DFT results

Q: What does HSE06 give for Si substituting for Al in indium aluminum arsenide (InAl3As4) (P-43m, cubic) (ordered phase of the alloy)?
A: The distance from the Si atom to its nearest neighbour, As (charge +1) is 2.40 Å, the displacement of the Si atom from the lattice site (charge +1) is 0.01 Å, the distance from the Si atom to its nearest neighbour, As (charge -1) is 2.40 Å and the displacement of the Si atom from the lattice site (charge -1) is 1.41 Å.